{"compound": "VClF2", "space_group": "C2/m, #12", "method": "r2SCAN+U+rVV10", "bulk modulus [GPa]": 38}
{"compound": "Ta2CoNi4", "space_group": "C2/m", "method": "DFT-PBEsol", "density [g/cm³]": 12.78, "energy above competing phases [meV/atom]": 32, "states at Fermi level [per eV per atom]": 0.45}